Simulation summary

Calculations on Sr2SeS (R-3m) with TDDFT on the F centre (PBE0, in an embedded cluster) yield a mean energy of the F centre's absorption band by TDDFT of 2.42 eV, a photon energy of the lowest part of the F centre's band by TDDFT of 2.301 eV and a splitting of the F centre's band by TDDFT of 0.18 eV.